First-principles data

Task: estimate the r2SCAN on HSE06 geometries result for the point defect P_Hf in monoclinic hafnia (charge 0, spin 1/2, about C1 symmetry, nucleus: P with 3 O at 1.57 to 1.59 Å, part of the defect and with the most spin) (remark: this charge is never the stable one; the isotropic part lacks core polarization).
Answer: isotropic hfcc a(³¹P) 3391 MHz and anisotropic part of the ³¹P hyperfine tensor, (A∥ − a_iso)/2 184 MHz

Q: What does r2SCAN on HSE06 geometries give for the point defect P_N in β-silicon nitride (charge +1, spin 1/2, on the N site with 3 Si at a mean 1.73 Å, about C3h symmetry, nucleus: P with 3 Si at 2.12 to 2.13 Å, part of the defect and with the most spin) (remark: this charge is never the stable one; the isotropic part lacks core polarization)?
A: The isotropic hfcc a(³¹P) is 331 MHz and the anisotropic part of the ³¹P hyperfine tensor, (A∥ − a_iso)/2 is 260 MHz.

Q: What does HSE give for the point defect Gaᵢ in gallium(III) phosphide (GaP) (charge +2, spin 1/2, about Td symmetry, nucleus: P with 4 Ga at 2.35 to 2.36 Å, 9.74 Å from the atom with the most spin, mean of 12 alike) (remark: the isotropic part lacks core polarization)?
A: The isotropic hfcc a(³¹P) is 5.41 MHz and the anisotropic part of the ³¹P hyperfine tensor, (A∥ − a_iso)/2 is 0.83 MHz.

Task: estimate the r2SCAN on HSE06 geometries result for a nearest-neighbor Hᵢ–P_Si pair in α-quartz silicon dioxide (space group P3₂21) (charge +1, spin 1/2, about C1 symmetry, nucleus: P with 3 O at 1.51 to 1.55 Å, part of the defect and with the most spin) (remark: this charge is never the stable one; the isotropic part lacks core polarization).
Answer: isotropic hfcc a(³¹P) 2653 MHz and anisotropic part of the ³¹P hyperfine tensor, (A∥ − a_iso)/2 183 MHz

Task: estimate the r2SCAN on HSE06 geometries result for a vacancy of In next to a vacancy of P in zinc-blende InP (space group F-43m) (charge -1, spin 1/2, about C3v symmetry, nucleus: P with 4 In at 2.53 to 2.61 Å, 2.53 Å from the atom with the most spin, mean of 6 alike) (remark: this charge is never the stable one; the isotropic part lacks core polarization).
Answer: isotropic hfcc a(³¹P) 15.8 MHz and anisotropic part of the ³¹P hyperfine tensor, (A∥ − a_iso)/2 6.29 MHz